First-principles data

At the rev-vdW-DF2 level, CH₃CH₂CH₂ adsorbed on silicon-terminated ZrSi₂(021) (lattice axes c < a < b) shows a minimum adsorbate–surface C–Si distance of 1.94 Å, a minimum adsorbate–surface C–Zr distance of 2.82 Å, a minimum adsorbate–surface H–Zr distance of 2.23 Å and a C-C bond length of the adsorbed species of 1.53 Å.